ScIrZn in P-62m, #189
functional: r²SCAN
Fermi-level DOS including spin-orbit effects: 0.60 per eV per atom
cohesion energy calculated with SO coupling: 4.67 eV per atom

Ta5W4Cu in P4/mmm, #123
functional: r²SCAN
Fermi-level DOS including spin-orbit effects: 0.85 per eV per atom
cohesion energy calculated with SO coupling: 7.22 eV per atom

FrCuAmS3 in Cmcm
functional: r2SCAN+rVV10
Fermi-level DOS including spin-orbit effects: 0.45 per eV per atom

La8Rh2IrPt in P2/m, #10
functional: r²SCAN
Fermi-level DOS including spin-orbit effects: 0.92 per eV per atom
cohesion energy calculated with SO coupling: 5.06 eV per atom

ZnCo2Te4 in Fd-3m, #227
functional: r²SCAN
Fermi-level DOS including spin-orbit effects: 0.39 per eV per atom

ThRuAsN in P4/nmm, #129
functional: r²SCAN
Fermi-level DOS including spin-orbit effects: 0.24 per eV per atom

ordered Hf0.25Zr0.75Nb2 in R3m, #160
functional: r²SCAN
Fermi-level DOS including spin-orbit effects: 1.80 per eV per atom
cohesion energy calculated with SO coupling: 6.08 eV per atom

Ni2Ru2Ir5 in P-1, #2
functional: r²SCAN
Fermi-level DOS including spin-orbit effects: 1.03 per eV per atom
cohesion energy calculated with SO coupling: 5.91 eV per atom

ZrCo4Au in F-43m
functional: r²SCAN
Fermi-level DOS including spin-orbit effects: 0.97 per eV per atom

CaAg5Sn2 in Immm, #71
functional: r²SCAN
Fermi-level DOS including spin-orbit effects: 0.37 per eV per atom

Ti2MoSn in P4/mmm
functional: r²SCAN
Fermi-level DOS including spin-orbit effects: 0.56 per eV per atom

Y2CoIr3Ga4 in P-4m2, #115
functional: r²SCAN
Fermi-level DOS including spin-orbit effects: 0.45 per eV per atom

NiPtGe in P4/nmm, #129
functional: r²SCAN
Fermi-level DOS including spin-orbit effects: 0.13 per eV per atom

Ti4Au2Ga5 in P2/m, #10
functional: r²SCAN
Fermi-level DOS including spin-orbit effects: 0.43 per eV per atom

CaAu4As2 in R-3m
functional: r²SCAN
Fermi-level DOS including spin-orbit effects: 0.14 per eV per atom

CaRhPtAl5 in Imm2, #44
functional: r²SCAN
Fermi-level DOS including spin-orbit effects: 0.41 per eV per atom
cohesion energy calculated with SO coupling: 4.59 eV per atom

Ag12Au3Sn in P4/mmm, #123
functional: r²SCAN
Fermi-level DOS including spin-orbit effects: 0.26 per eV per atom

Pt2ZrSi in Cmcm, #63
functional: r²SCAN
Fermi-level DOS including spin-orbit effects: 0.36 per eV per atom
cohesion energy calculated with SO coupling: 6.25 eV per atom

YPt4Zn2Al in R-3m
functional: r²SCAN
Fermi-level DOS including spin-orbit effects: 0.38 per eV per atom
cohesion energy calculated with SO coupling: 4.77 eV per atom

BaNb3Te3 in P21/m, #11
functional: r2SCAN+rVV10
Fermi-level DOS including spin-orbit effects: 0.39 per eV per atom

HfFe4Ir in F-43m
functional: r²SCAN
Fermi-level DOS including spin-orbit effects: 0.68 per eV per atom
cohesion energy calculated with SO coupling: 5.40 eV per atom

Y2Rh3PtIn2 in P3m1, #156
functional: r²SCAN
Fermi-level DOS including spin-orbit effects: 0.53 per eV per atom

LaCuAu in P-6m2, #187
functional: r²SCAN
Fermi-level DOS including spin-orbit effects: 0.63 per eV per atom

Zr2Au3Zn5 in Cmc21, #36
functional: r²SCAN
Fermi-level DOS including spin-orbit effects: 0.42 per eV per atom

Ba4HoPt3O12 in C2/m, #12
functional: r²SCAN
remark: 4f levels left out
Fermi-level DOS including spin-orbit effects: 0.39 per eV per atom

Pd3CuAu in C2/c, #15
functional: r²SCAN
Fermi-level DOS including spin-orbit effects: 0.71 per eV per atom

Sr2MgGa3Sn4 in P-4m2, #115
functional: r²SCAN
Fermi-level DOS including spin-orbit effects: 0.30 per eV per atom

TlAg2TeBr8 in P2/m, #10
functional: r2SCAN+rVV10
Fermi-level DOS including spin-orbit effects: 0.16 per eV per atom

VPd14Pt in P4/mmm, #123
functional: r²SCAN
Fermi-level DOS including spin-orbit effects: 1.29 per eV per atom

TiIrCuZn in F-43m, #216
functional: r²SCAN
Fermi-level DOS including spin-orbit effects: 0.59 per eV per atom
cohesion energy calculated with SO coupling: 4.55 eV per atom

Sc6PTe3Se2 in C2/m
functional: r²SCAN
Fermi-level DOS including spin-orbit effects: 0.52 per eV per atom

Y3Mg4Au4 in Immm, #71
functional: r²SCAN
Fermi-level DOS including spin-orbit effects: 0.66 per eV per atom